Relaxed structures from a DFT study of these cases:
- a layer of atomic N on the Cu(111) surface; 9.9 N atoms/nm²
- subsurface interstitial N under the Cu(111) surface

They can include metastable forms, forms that only their symmetry keeps from distorting, and reference structures, such as a clean host or a free molecule. Many lattices were held, and may come from another functional. Learned potentials proposed many of the starting structures, and made any amorphous part.

A slab (54 Cu and 5 N atoms), relaxed in rev-vdW-DF2 with the first 18 atoms held:
59
Lattice="7.6515 0 0 -3.8258 6.6264 0 0 0 23.9" pbc="T T F"
Cu 0 0 5.5
Cu 2.55 0 5.5
Cu 5.101 0 5.5
Cu -1.275 2.209 5.5
Cu 1.275 2.209 5.5
Cu 3.826 2.209 5.5
Cu -2.55 4.418 5.5
Cu 0 4.418 5.5
Cu 2.55 4.418 5.5
Cu 0 1.472 7.583
Cu 2.551 1.472 7.583
Cu 5.101 1.472 7.583
Cu -1.275 3.681 7.583
Cu 1.275 3.681 7.583
Cu 3.826 3.681 7.583
Cu -2.551 5.89 7.583
Cu 0 5.89 7.583
Cu 2.55 5.89 7.583
Cu 1.271 0.735 9.657
Cu 3.824 0.734 9.665
Cu 6.376 0.739 9.67
Cu -0.004 2.942 9.663
Cu 2.55 2.945 9.668
Cu 5.099 2.947 9.662
Cu -1.282 5.153 9.667
Cu 1.273 5.155 9.653
Cu 3.828 5.153 9.673
Cu 2.542 0 11.749
Cu 1.274 2.204 11.74
Cu -0.001 4.417 11.741
Cu 2.547 4.42 11.75
Cu 0.004 0.004 11.764
Cu 3.833 2.207 11.752
Cu 6.372 2.214 11.76
Cu 5.102 4.411 11.768
Cu 1.275 6.622 11.751
Cu 2.532 1.466 13.819
Cu 5.112 1.478 13.849
Cu 1.263 3.668 13.811
Cu -0.02 5.89 13.818
Cu 2.559 5.893 13.835
Cu 0.005 1.483 13.85
Cu -1.295 3.678 13.858
Cu 3.831 3.675 13.853
Cu -2.559 5.884 13.86
Cu 3.814 0.764 15.842
Cu 2.513 2.948 15.843
Cu 1.281 5.155 15.889
Cu 6.451 0.765 15.961
Cu -0.002 2.93 15.96
Cu 3.845 5.116 15.986
Cu -1.322 5.168 15.967
N 0.03 4.469 17.039
N 2.498 5.886 17.051
N -0.996 2.08 17.244
N 3.125 1.981 17.298
N -2.581 5.616 17.252
Cu 1.89 0.651 17.416
Cu 4.897 2.347 17.424

A slab (54 Cu and 5 N atoms), relaxed in rev-vdW-DF2 with the first 18 atoms held:
59
Lattice="7.6515 0 0 -3.8258 6.6264 0 0 0 23.9" pbc="T T F"
Cu 0 0 5.5
Cu 2.55 0 5.5
Cu 5.101 0 5.5
Cu -1.275 2.209 5.5
Cu 1.275 2.209 5.5
Cu 3.826 2.209 5.5
Cu -2.55 4.418 5.5
Cu 0 4.418 5.5
Cu 2.55 4.418 5.5
Cu 0 1.472 7.583
Cu 2.551 1.472 7.583
Cu 5.101 1.472 7.583
Cu -1.275 3.681 7.583
Cu 1.275 3.681 7.583
Cu 3.826 3.681 7.583
Cu -2.551 5.89 7.583
Cu 0 5.89 7.583
Cu 2.55 5.89 7.583
Cu 1.278 0.734 9.673
Cu 3.823 0.736 9.662
Cu 6.375 0.735 9.67
Cu -0.002 2.946 9.653
Cu 2.55 2.944 9.668
Cu 5.103 2.947 9.666
Cu -1.278 5.159 9.667
Cu 1.276 5.158 9.663
Cu 3.825 5.157 9.657
Cu 1.27 2.209 11.749
Cu 0 4.417 11.741
Cu 2.554 4.42 11.739
Cu 2.557 0.001 11.768
Cu 5.095 0 11.759
Cu -1.272 2.21 11.752
Cu 3.83 2.202 11.752
Cu 5.096 4.423 11.751
Cu 3.825 6.619 11.765
Cu 0.002 1.461 13.835
Cu 5.1 1.459 13.849
Cu -1.285 3.698 13.82
Cu 1.28 3.696 13.81
Cu 3.821 3.698 13.819
Cu 2.544 5.878 13.849
Cu 2.557 1.467 13.851
Cu -2.548 5.898 13.865
Cu -0.005 5.907 13.859
Cu 5.071 2.939 15.843
Cu 2.529 2.97 15.841
Cu 0 2.939 15.889
Cu 1.315 0.736 15.991
Cu 6.387 0.655 15.959
Cu -1.306 5.188 15.975
Cu 1.291 5.158 15.959
N -0.024 4.362 17.044
N -0.028 1.52 17.052
N 1.522 6.447 17.24
N 3.67 2.923 17.298
N -2.33 6.052 17.256
Cu 4.226 1.202 17.419
Cu 4.212 4.656 17.415

A slab (54 Cu and 5 N atoms), relaxed in rev-vdW-DF2 with the first 18 atoms held:
59
Lattice="7.6515 0 0 -3.8258 6.6264 0 0 0 23.9" pbc="T T F"
Cu 0 0 5.5
Cu 2.55 0 5.5
Cu 5.101 0 5.5
Cu -1.275 2.209 5.5
Cu 1.275 2.209 5.5
Cu 3.826 2.209 5.5
Cu -2.55 4.418 5.5
Cu 0 4.418 5.5
Cu 2.55 4.418 5.5
Cu 0 1.472 7.583
Cu 2.551 1.472 7.583
Cu 5.101 1.472 7.583
Cu -1.275 3.681 7.583
Cu 1.275 3.681 7.583
Cu 3.826 3.681 7.583
Cu -2.551 5.89 7.583
Cu 0 5.89 7.583
Cu 2.55 5.89 7.583
Cu 1.277 0.74 9.673
Cu 3.823 0.734 9.655
Cu 6.38 0.734 9.655
Cu 0.003 2.946 9.663
Cu 2.55 2.946 9.662
Cu 5.102 2.949 9.655
Cu -1.269 5.151 9.674
Cu 1.276 5.151 9.663
Cu 3.823 5.15 9.673
Cu -1.27 2.21 11.732
Cu 3.824 2.21 11.732
Cu 1.277 6.621 11.733
Cu -0.001 0 11.756
Cu 2.558 0 11.757
Cu 1.278 2.221 11.768
Cu -2.547 4.412 11.757
Cu 0.015 4.409 11.77
Cu 2.542 4.409 11.769
Cu 0.007 1.488 13.825
Cu 2.551 1.489 13.826
Cu 5.104 1.471 13.779
Cu -1.254 3.673 13.828
Cu 3.812 3.673 13.827
Cu -2.546 5.888 13.827
Cu 0.019 5.876 13.828
Cu 2.541 5.877 13.827
Cu 1.279 3.68 13.95
Cu 1.278 0.741 15.926
Cu 3.767 0.703 15.857
Cu 6.438 0.703 15.855
Cu 5.103 3.011 15.857
Cu 3.824 5.15 15.927
Cu -1.27 5.15 15.93
Cu -0.117 2.878 16.177
Cu 2.672 2.876 16.187
Cu 1.276 5.295 16.185
N 5.102 1.47 16.846
N -2.55 5.892 17.036
N 1.274 2.118 17.125
N -0.076 4.462 17.126
N 2.63 4.465 17.126

A slab (54 Cu and 5 N atoms), relaxed in rev-vdW-DF2 with the first 18 atoms held:
59
Lattice="7.6515 0 0 -3.8258 6.6264 0 0 0 23.9" pbc="T T F"
Cu 0 0 5.5
Cu 2.55 0 5.5
Cu 5.101 0 5.5
Cu -1.275 2.209 5.5
Cu 1.275 2.209 5.5
Cu 3.826 2.209 5.5
Cu -2.55 4.418 5.5
Cu 0 4.418 5.5
Cu 2.55 4.418 5.5
Cu 0 1.472 7.583
Cu 2.551 1.472 7.583
Cu 5.101 1.472 7.583
Cu -1.275 3.681 7.583
Cu 1.275 3.681 7.583
Cu 3.826 3.681 7.583
Cu -2.551 5.89 7.583
Cu 0 5.89 7.583
Cu 2.55 5.89 7.583
Cu 1.276 0.727 9.676
Cu 3.827 0.728 9.663
Cu 6.377 0.739 9.685
Cu 2.539 2.938 9.659
Cu 5.103 2.942 9.66
Cu -0.008 2.953 9.678
Cu -1.264 5.158 9.658
Cu 1.274 5.157 9.666
Cu 3.823 5.158 9.661
Cu 3.814 2.186 11.705
Cu -2.511 4.442 11.7
Cu 2.538 4.414 11.718
Cu 1.236 2.188 11.759
Cu 6.369 2.219 11.785
Cu 0.021 4.446 11.79
Cu -1.255 6.625 11.784
Cu 1.281 6.625 11.803
Cu 3.817 6.624 11.788
Cu 3.912 3.695 13.647
Cu 2.499 1.507 13.809
Cu 5.029 1.528 13.827
Cu 1.307 3.629 13.815
Cu -1.23 3.739 13.831
Cu -2.539 5.904 13.832
Cu -0.134 1.411 13.919
Cu 2.551 5.774 13.867
Cu -0.005 5.951 14.009
Cu 3.013 3.664 15.842
Cu 5.551 0.28 16.013
N -0.53 1.236 15.954
Cu 1.114 2.109 15.979
Cu 0.825 4.466 16.038
Cu 3.363 1.344 16.111
Cu 5.882 2.754 16.091
N 0.058 6.175 16.133
Cu 3.943 6.049 16.16
Cu -1.482 5.235 16.265
N 4.658 4.261 16.643
Cu 4.173 3.161 18.031
N 3.8 2.207 19.513
N 3.565 1.588 20.421

A slab (54 Cu and 5 N atoms), relaxed in rev-vdW-DF2 with the first 18 atoms held:
59
Lattice="7.6515 0 0 -3.8258 6.6264 0 0 0 23.9" pbc="T T F"
Cu 0 0 5.5
Cu 2.55 0 5.5
Cu 5.101 0 5.5
Cu -1.275 2.209 5.5
Cu 1.275 2.209 5.5
Cu 3.826 2.209 5.5
Cu -2.55 4.418 5.5
Cu 0 4.418 5.5
Cu 2.55 4.418 5.5
Cu 0 1.472 7.583
Cu 2.551 1.472 7.583
Cu 5.101 1.472 7.583
Cu -1.275 3.681 7.583
Cu 1.275 3.681 7.583
Cu 3.826 3.681 7.583
Cu -2.551 5.89 7.583
Cu 0 5.89 7.583
Cu 2.55 5.89 7.583
Cu -1.269 5.15 9.65
Cu 1.276 0.742 9.673
Cu 3.831 0.734 9.664
Cu 6.377 0.736 9.657
Cu 0.004 2.94 9.671
Cu 2.55 2.945 9.669
Cu 5.106 2.942 9.663
Cu 1.282 5.153 9.671
Cu 3.822 5.15 9.673
Cu -1.269 2.205 11.747
Cu 3.819 2.213 11.746
Cu -2.545 4.417 11.735
Cu 0.005 4.415 11.75
Cu -1.272 6.622 11.735
Cu 1.281 6.623 11.747
Cu 7.637 0.008 11.75
Cu 1.278 2.215 11.785
Cu 2.547 4.412 11.785
Cu 2.562 1.472 13.843
Cu 5.118 1.463 13.802
Cu -1.255 3.659 13.803
Cu 3.832 3.672 13.843
Cu -2.575 5.904 13.78
Cu 0.03 5.885 13.803
Cu -0.009 1.485 13.873
Cu 1.288 3.674 13.924
Cu 2.535 5.892 13.873
Cu 3.87 0.661 15.84
Cu 5.188 2.945 15.84
Cu -1.338 5.191 15.756
Cu 1.301 0.722 15.895
Cu 3.851 5.139 15.895
Cu -0.017 2.913 16.153
Cu 1.295 5.185 16.154
N -0.218 4.544 17.009
Cu 6.225 0.824 17.108
N 1.32 2.108 17.121
N 2.661 4.43 17.121
N -3.699 6.554 17.131
N 4.654 1.731 17.193
Cu 3.046 2.659 17.207

A slab (54 Cu and 5 N atoms), relaxed in rev-vdW-DF2 with the first 18 atoms held:
59
Lattice="7.6515 0 0 -3.8258 6.6264 0 0 0 23.9" pbc="T T F"
Cu 0 0 5.5
Cu 2.55 0 5.5
Cu 5.101 0 5.5
Cu -1.275 2.209 5.5
Cu 1.275 2.209 5.5
Cu 3.826 2.209 5.5
Cu -2.55 4.418 5.5
Cu 0 4.418 5.5
Cu 2.55 4.418 5.5
Cu 0 1.472 7.583
Cu 2.551 1.472 7.583
Cu 5.101 1.472 7.583
Cu -1.275 3.681 7.583
Cu 1.275 3.681 7.583
Cu 3.826 3.681 7.583
Cu -2.551 5.89 7.583
Cu 0 5.89 7.583
Cu 2.55 5.89 7.583
Cu 1.273 0.732 9.667
Cu 3.827 0.748 9.665
Cu 6.38 0.735 9.67
Cu 0.001 2.931 9.652
Cu 2.542 2.95 9.672
Cu 5.11 2.95 9.673
Cu -1.28 5.152 9.66
Cu 1.28 5.153 9.662
Cu 3.826 5.151 9.685
Cu 2.542 0.006 11.725
Cu 5.115 0.013 11.723
Cu -0.002 4.363 11.693
Cu 1.27 2.177 11.763
Cu 6.378 2.19 11.771
Cu 3.827 2.259 11.75
Cu -2.548 4.437 11.795
Cu 2.545 4.433 11.791
Cu 3.827 6.612 11.811
Cu 0.018 5.779 13.639
Cu 2.615 1.476 13.798
Cu 5.045 1.483 13.81
Cu -1.276 3.634 13.827
Cu 1.26 3.604 13.801
Cu -0.03 1.469 13.933
Cu 3.826 3.843 13.9
Cu -2.476 5.977 13.934
Cu 2.485 5.961 13.917
Cu 3.622 0.012 15.82
Cu 3.775 2.389 15.928
N 3.846 4.258 15.901
Cu 1.583 1.299 15.957
Cu 1.9 4.478 16.023
Cu 5.826 1.097 16.061
Cu -1.896 4.602 16.08
Cu 3.795 6.066 16.285
Cu -0.096 3.006 16.545
N 0.012 4.861 16.541
N -0.102 1.197 16.813
Cu 0.761 5.764 17.967
N 1.459 6.552 19.436
N 5.73 0.423 20.338

A slab (54 Cu and 5 N atoms), relaxed in rev-vdW-DF2 with the first 18 atoms held:
59
Lattice="7.6515 0 0 -3.8258 6.6264 0 0 0 23.9" pbc="T T F"
Cu 0 0 5.5
Cu 2.55 0 5.5
Cu 5.101 0 5.5
Cu -1.275 2.209 5.5
Cu 1.275 2.209 5.5
Cu 3.826 2.209 5.5
Cu -2.55 4.418 5.5
Cu 0 4.418 5.5
Cu 2.55 4.418 5.5
Cu 0 1.472 7.583
Cu 2.551 1.472 7.583
Cu 5.101 1.472 7.583
Cu -1.275 3.681 7.583
Cu 1.275 3.681 7.583
Cu 3.826 3.681 7.583
Cu -2.551 5.89 7.583
Cu 0 5.89 7.583
Cu 2.55 5.89 7.583
Cu -1.274 5.148 9.65
Cu 1.271 0.74 9.668
Cu 3.829 0.734 9.664
Cu 6.379 0.74 9.655
Cu 0.002 2.94 9.671
Cu 2.551 2.943 9.668
Cu 5.1 2.941 9.676
Cu 1.278 5.148 9.664
Cu 3.825 5.151 9.676
Cu 0 4.416 11.748
Cu -1.284 6.618 11.72
Cu 1.291 6.622 11.728
Cu 7.643 0.011 11.755
Cu -1.272 2.205 11.762
Cu 1.271 2.214 11.777
Cu 3.813 2.203 11.76
Cu 2.554 4.405 11.774
Cu 5.101 4.415 11.757
Cu 2.515 1.465 13.84
Cu 5.122 1.464 13.809
Cu -1.257 3.664 13.832
Cu -2.58 5.903 13.802
Cu 0.017 5.924 13.759
Cu 2.569 5.888 13.846
Cu -0.013 1.491 13.901
Cu 3.842 3.631 13.877
Cu 1.285 3.683 13.876
Cu 3.821 0.752 15.801
Cu -1.244 5.276 15.764
Cu 3.865 5.047 15.936
Cu 1.221 5.236 15.875
Cu 1.25 0.673 15.977
Cu 5.258 2.855 15.966
Cu 0.184 2.948 16.167
N -1.173 3.9 16.91
N 2.422 4.437 16.977
N 3.824 6.488 17.103
Cu 6.067 0.668 17.239
N 1.414 2.074 17.165
N 4.538 1.627 17.3
Cu 3.099 2.778 17.285

A slab (54 Cu and 5 N atoms), relaxed in rev-vdW-DF2 with the first 18 atoms held:
59
Lattice="7.6515 0 0 -3.8258 6.6264 0 0 0 23.9" pbc="T T F"
Cu 0 0 5.5
Cu 2.55 0 5.5
Cu 5.101 0 5.5
Cu -1.275 2.209 5.5
Cu 1.275 2.209 5.5
Cu 3.826 2.209 5.5
Cu -2.55 4.418 5.5
Cu 0 4.418 5.5
Cu 2.55 4.418 5.5
Cu 0 1.472 7.583
Cu 2.551 1.472 7.583
Cu 5.101 1.472 7.583
Cu -1.275 3.681 7.583
Cu 1.275 3.681 7.583
Cu 3.826 3.681 7.583
Cu -2.551 5.89 7.583
Cu 0 5.89 7.583
Cu 2.55 5.89 7.583
Cu 1.279 0.735 9.689
Cu 3.822 0.736 9.675
Cu 6.382 0.733 9.664
Cu 0.008 2.941 9.662
Cu 2.547 2.949 9.671
Cu 5.104 2.943 9.661
Cu -1.276 5.161 9.651
Cu 1.28 5.153 9.658
Cu 3.822 5.159 9.666
Cu -1.261 2.205 11.736
Cu 3.82 2.211 11.743
Cu -2.54 4.426 11.724
Cu 0 4.414 11.728
Cu 1.287 6.621 11.748
Cu 2.563 0 11.786
Cu 1.289 2.208 11.796
Cu 2.532 4.439 11.756
Cu 3.821 6.621 11.783
Cu 3.773 3.718 13.742
Cu 5.12 1.465 13.776
Cu -1.267 3.663 13.785
Cu -2.542 5.901 13.825
Cu 0.043 5.853 13.831
Cu 0.02 1.443 13.862
Cu 2.57 1.469 13.935
Cu 1.286 3.673 13.862
Cu 2.569 5.912 13.951
Cu 4.922 2.996 15.692
Cu 4.005 0.599 15.816
Cu -0.003 2.923 15.862
Cu -1.24 5.15 15.884
Cu 1.314 5.062 15.964
Cu -3.558 6.496 16.156
N 4.627 4.75 16.391
N 0.198 1.504 17.053
Cu 2.104 1.597 17.088
Cu 5.979 1.489 17.298
N 4.052 1.757 17.299
Cu 3.793 3.595 17.748
N 1.504 5.11 18.128
N 2.43 4.611 18.574

A slab (54 Cu and 5 N atoms), relaxed in rev-vdW-DF2 with the first 18 atoms held:
59
Lattice="7.6515 0 0 -3.8258 6.6264 0 0 0 23.9" pbc="T T F"
Cu 0 0 5.5
Cu 2.55 0 5.5
Cu 5.101 0 5.5
Cu -1.275 2.209 5.5
Cu 1.275 2.209 5.5
Cu 3.826 2.209 5.5
Cu -2.55 4.418 5.5
Cu 0 4.418 5.5
Cu 2.55 4.418 5.5
Cu 0 1.472 7.583
Cu 2.551 1.472 7.583
Cu 5.101 1.472 7.583
Cu -1.275 3.681 7.583
Cu 1.275 3.681 7.583
Cu 3.826 3.681 7.583
Cu -2.551 5.89 7.583
Cu 0 5.89 7.583
Cu 2.55 5.89 7.583
Cu 1.275 0.738 9.671
Cu 3.829 0.738 9.674
Cu 6.376 0.735 9.661
Cu 0.003 2.948 9.671
Cu 2.551 2.94 9.666
Cu 5.099 2.947 9.661
Cu -1.274 5.152 9.671
Cu 1.271 5.157 9.666
Cu 3.831 5.157 9.666
Cu 6.371 2.208 11.74
Cu 2.551 4.418 11.741
Cu 5.099 4.416 11.749
Cu 3.824 6.626 11.748
Cu 2.555 0.003 11.762
Cu 5.103 0.001 11.76
Cu 1.286 2.211 11.758
Cu 3.827 2.212 11.759
Cu 0.006 4.428 11.759
Cu 0.005 1.474 13.804
Cu -1.273 3.688 13.806
Cu 1.282 3.687 13.832
Cu 3.819 3.69 13.847
Cu -2.565 5.882 13.83
Cu 2.553 5.881 13.846
Cu 2.575 1.482 13.871
Cu 5.084 1.467 13.859
Cu 0.019 5.908 13.873
Cu 1.27 0.735 15.846
Cu 6.396 0.756 15.855
Cu -0.025 2.932 15.857
Cu 5.129 2.956 15.863
Cu -1.281 5.149 15.851
Cu 3.824 0.737 16.032
Cu 2.535 2.9 15.96
Cu 1.226 5.162 15.962
Cu 3.891 5.196 16.008
N 2.553 4.419 17.006
N 3.885 0.752 18.056
N 3.924 0.734 19.173
N 0.589 1.589 19.34
N -0.441 2.011 19.356

A slab (54 Cu and 5 N atoms), relaxed in rev-vdW-DF2 with the first 18 atoms held:
59
Lattice="7.6515 0 0 -3.8258 6.6264 0 0 0 23.9" pbc="T T F"
Cu 0 0 5.5
Cu 2.55 0 5.5
Cu 5.101 0 5.5
Cu -1.275 2.209 5.5
Cu 1.275 2.209 5.5
Cu 3.826 2.209 5.5
Cu -2.55 4.418 5.5
Cu 0 4.418 5.5
Cu 2.55 4.418 5.5
Cu 0 1.472 7.583
Cu 2.551 1.472 7.583
Cu 5.101 1.472 7.583
Cu -1.275 3.681 7.583
Cu 1.275 3.681 7.583
Cu 3.826 3.681 7.583
Cu -2.551 5.89 7.583
Cu 0 5.89 7.583
Cu 2.55 5.89 7.583
Cu 1.272 0.738 9.68
Cu 3.824 0.733 9.664
Cu 6.379 0.73 9.663
Cu 0.005 2.936 9.674
Cu 2.548 2.937 9.667
Cu 5.1 2.936 9.67
Cu -1.275 5.149 9.652
Cu 1.275 5.148 9.662
Cu 3.82 5.153 9.667
Cu -2.551 4.422 11.715
Cu -0.006 4.416 11.736
Cu 2.535 4.413 11.745
Cu -1.278 6.624 11.749
Cu 1.279 6.624 11.747
Cu 7.646 0.004 11.767
Cu 1.284 2.21 11.787
Cu 3.814 2.189 11.756
Cu 6.381 2.194 11.751
Cu -1.244 3.63 13.781
Cu 3.738 3.634 13.768
Cu 0.042 5.915 13.822
Cu -2.572 5.954 13.83
Cu 0.006 1.468 13.885
Cu 2.532 1.455 13.915
Cu 5.112 1.45 13.856
Cu 1.267 3.695 13.853
Cu 2.546 5.903 13.868
N 5.032 4.357 14.997
Cu -1.14 5.237 15.842
Cu 3.86 0.692 15.942
Cu -0.019 3.022 15.905
Cu 1.28 5.201 15.976
Cu 1.284 0.756 16.132
Cu 5.106 2.864 16.113
Cu 3.892 5.151 16.357
N 1.127 2.342 17.121
N 2.374 4.497 17.242
N 0.012 0.079 17.33
Cu 6.08 0.881 17.377
N 4.457 1.688 17.436
Cu 2.9 2.739 17.385

A slab (54 Cu and 5 N atoms), relaxed in rev-vdW-DF2 with the first 18 atoms held:
59
Lattice="7.6515 0 0 -3.8258 6.6264 0 0 0 23.9" pbc="T T F"
Cu 0 0 5.5
Cu 2.55 0 5.5
Cu 5.101 0 5.5
Cu -1.275 2.209 5.5
Cu 1.275 2.209 5.5
Cu 3.826 2.209 5.5
Cu -2.55 4.418 5.5
Cu 0 4.418 5.5
Cu 2.55 4.418 5.5
Cu 0 1.472 7.583
Cu 2.551 1.472 7.583
Cu 5.101 1.472 7.583
Cu -1.275 3.681 7.583
Cu 1.275 3.681 7.583
Cu 3.826 3.681 7.583
Cu -2.551 5.89 7.583
Cu 0 5.89 7.583
Cu 2.55 5.89 7.583
Cu -1.269 5.148 9.64
Cu 1.276 0.738 9.674
Cu 3.834 0.736 9.684
Cu 6.377 0.727 9.653
Cu 0.009 2.937 9.657
Cu 2.556 2.942 9.686
Cu 5.096 2.936 9.664
Cu 3.818 5.15 9.661
Cu 1.292 5.152 9.679
Cu 6.367 2.185 11.713
Cu 0.02 4.42 11.706
Cu 5.084 4.426 11.7
Cu -1.274 6.619 11.736
Cu 3.807 6.621 11.741
Cu 5.12 0.003 11.785
Cu 1.284 2.209 11.779
Cu 3.822 2.195 11.811
Cu 2.561 4.404 11.815
Cu -1.238 3.686 13.636
Cu -0.026 1.46 13.812
Cu -2.612 5.938 13.766
Cu 0.024 5.907 13.804
Cu 2.509 1.434 13.917
Cu 5.103 1.44 13.941
Cu 3.824 3.638 13.894
Cu 1.28 3.651 13.882
Cu 2.554 5.874 13.944
N 5.346 3.631 15.275
Cu -1.364 5.238 15.737
Cu -0.462 2.949 15.899
Cu 1.113 5.042 15.936
Cu 0.926 0.589 16.027
Cu 3.657 0.574 15.951
Cu 3.846 4.842 16.179
Cu 4.863 2.548 16.68
N 0.772 2.191 16.95
N 2.292 4.14 16.986
N 3.502 6.383 17.126
Cu 2.54 2.343 17.394
Cu 5.697 0.378 17.518
N 4.07 1.225 17.719

A slab (54 Cu and 5 N atoms), relaxed in rev-vdW-DF2 with the first 18 atoms held:
59
Lattice="7.6515 0 0 -3.8258 6.6264 0 0 0 23.9" pbc="T T F"
Cu 0 0 5.5
Cu 2.55 0 5.5
Cu 5.101 0 5.5
Cu -1.275 2.209 5.5
Cu 1.275 2.209 5.5
Cu 3.826 2.209 5.5
Cu -2.55 4.418 5.5
Cu 0 4.418 5.5
Cu 2.55 4.418 5.5
Cu 0 1.472 7.583
Cu 2.551 1.472 7.583
Cu 5.101 1.472 7.583
Cu -1.275 3.681 7.583
Cu 1.275 3.681 7.583
Cu 3.826 3.681 7.583
Cu -2.551 5.89 7.583
Cu 0 5.89 7.583
Cu 2.55 5.89 7.583
Cu 1.276 0.739 9.677
Cu 3.824 0.74 9.677
Cu 6.377 0.735 9.658
Cu 0.005 2.946 9.663
Cu 2.551 2.941 9.671
Cu 5.097 2.945 9.67
Cu -1.274 5.156 9.651
Cu 1.28 5.155 9.659
Cu 3.822 5.156 9.664
Cu -1.271 2.209 11.712
Cu -2.558 4.436 11.732
Cu 0.007 4.431 11.72
Cu 1.28 6.621 11.74
Cu 1.287 2.204 11.775
Cu 3.817 2.209 11.782
Cu 2.559 4.409 11.76
Cu -1.281 6.625 11.765
Cu 3.825 6.625 11.759
Cu -1.275 3.762 13.735
Cu 5.073 1.416 13.813
Cu 1.302 3.684 13.832
Cu 0.011 5.909 13.822
Cu 0.065 1.413 13.855
Cu 2.548 1.463 13.923
Cu 3.823 3.681 13.907
Cu -2.567 5.906 13.88
Cu 2.563 5.856 13.857
N -1.275 2.265 14.916
Cu -1.276 5.121 15.835
Cu 1.203 5.139 15.904
Cu 3.817 0.623 15.953
Cu 0.083 2.922 16.043
Cu 3.861 5.113 16.034
Cu 5.106 2.901 16.141
Cu 1.32 0.68 16.234
N 2.421 4.384 16.999
N 1.243 2.258 17.266
Cu 3.024 2.686 17.332
N 3.827 6.509 17.264
N 4.516 1.586 17.438
Cu 6.042 0.624 17.505

A slab (54 Cu and 5 N atoms), relaxed in rev-vdW-DF2 with the first 18 atoms held:
59
Lattice="7.6515 0 0 -3.8258 6.6264 0 0 0 23.9" pbc="T T F"
Cu 0 0 5.5
Cu 2.55 0 5.5
Cu 5.101 0 5.5
Cu -1.275 2.209 5.5
Cu 1.275 2.209 5.5
Cu 3.826 2.209 5.5
Cu -2.55 4.418 5.5
Cu 0 4.418 5.5
Cu 2.55 4.418 5.5
Cu 0 1.472 7.583
Cu 2.551 1.472 7.583
Cu 5.101 1.472 7.583
Cu -1.275 3.681 7.583
Cu 1.275 3.681 7.583
Cu 3.826 3.681 7.583
Cu -2.551 5.89 7.583
Cu 0 5.89 7.583
Cu 2.55 5.89 7.583
Cu 1.272 0.737 9.665
Cu 3.821 0.733 9.673
Cu 6.373 0.738 9.673
Cu -0.002 2.941 9.659
Cu 2.552 2.944 9.665
Cu 5.097 2.951 9.672
Cu -1.277 5.163 9.674
Cu 1.274 5.154 9.671
Cu 3.828 5.153 9.656
Cu 1.282 2.214 11.739
Cu 6.363 2.217 11.741
Cu -0.004 4.417 11.738
Cu 2.57 4.411 11.731
Cu 2.533 0.014 11.794
Cu 3.837 2.195 11.766
Cu -2.539 4.445 11.776
Cu 1.26 6.626 11.763
Cu 3.828 6.616 11.752
Cu 0.002 1.489 13.747
Cu -1.269 3.649 13.837
Cu 1.302 3.7 13.793
Cu 3.881 3.666 13.808
Cu 2.527 5.846 13.802
Cu -0.046 5.895 13.837
Cu 5.131 1.403 13.893
Cu 2.567 1.519 13.873
Cu -2.605 5.928 13.948
Cu 0.106 2.881 15.805
Cu 7.01 0.503 15.909
Cu 5.207 2.778 15.941
Cu 2.654 3.259 15.893
Cu -1.263 4.965 15.934
Cu 1.184 5.13 15.854
N -2.74 6.165 15.911
Cu 2.303 0.874 16.349
N 3.674 2.056 16.872
Cu 4.793 0.614 17.099
N 2.241 5.917 17.151
Cu 3.999 5.118 17.315
N 4.497 4.342 18.968
N 4.711 3.907 19.978

A slab (54 Cu and 5 N atoms), relaxed in rev-vdW-DF2 with the first 18 atoms held:
59
Lattice="7.6515 0 0 -3.8258 6.6264 0 0 0 23.9" pbc="T T F"
Cu 0 0 5.5
Cu 2.55 0 5.5
Cu 5.101 0 5.5
Cu -1.275 2.209 5.5
Cu 1.275 2.209 5.5
Cu 3.826 2.209 5.5
Cu -2.55 4.418 5.5
Cu 0 4.418 5.5
Cu 2.55 4.418 5.5
Cu 0 1.472 7.583
Cu 2.551 1.472 7.583
Cu 5.101 1.472 7.583
Cu -1.275 3.681 7.583
Cu 1.275 3.681 7.583
Cu 3.826 3.681 7.583
Cu -2.551 5.89 7.583
Cu 0 5.89 7.583
Cu 2.55 5.89 7.583
Cu 2.554 2.943 9.643
Cu 1.27 0.731 9.672
Cu 3.832 0.727 9.666
Cu 6.379 0.734 9.664
Cu -0.001 2.941 9.664
Cu 5.112 2.944 9.666
Cu -1.276 5.154 9.656
Cu 1.278 5.157 9.664
Cu 3.827 5.161 9.672
Cu 1.229 2.174 11.729
Cu 3.892 2.17 11.717
Cu -0.022 4.43 11.742
Cu 2.558 4.474 11.729
Cu 7.643 0.004 11.797
Cu -1.263 2.199 11.766
Cu -2.536 4.432 11.764
Cu -1.281 6.605 11.764
Cu 1.289 6.62 11.765
N 2.581 2.926 12.945
Cu -1.29 3.664 13.84
Cu 0.007 5.91 13.841
Cu -0.028 1.455 13.947
Cu 5.133 1.453 13.868
Cu 1.166 3.744 13.939
Cu -2.583 5.907 13.893
Cu 2.55 5.921 13.947
Cu 2.528 1.381 14.059
Cu 3.893 3.745 14.059
Cu -1.247 5.137 15.814
Cu 3.905 0.644 15.956
Cu 5.22 2.922 15.956
Cu -0.02 2.988 15.987
Cu 1.228 5.149 15.988
Cu 1.354 0.673 16.16
Cu 3.92 5.116 16.16
N 1.218 2.281 17.092
N 2.459 4.431 17.094
Cu 6.196 0.838 17.247
Cu 3.003 2.684 17.236
N 4.624 1.747 17.306
N -3.73 6.57 17.302
